When Cd2ZnS2Se (P3m1, #156) (under an applied pressure of 6 GPa) is calculated with LDA, the minimum optical phonon frequency ω_min at the Γ point (imaginary modes negative) is 22.48 cm^-1.
We ran GFN1-xTB (tight binding) on Pb3CdSeTe3 (Cm, #8) (under an applied pressure of 4 GPa) and found that its mean atomic volume is 27.3 Å³ per atom.
When ordered In0.5Ga0.5F3 (R-3, #148) is calculated with PBEsol, the mean atomic volume is 13.2 Å³ per atom.
We ran vdW-DF-C09 on ZnNbF6 (Fm-3m) and found that its mean atomic volume is 15.7 Å³ per atom.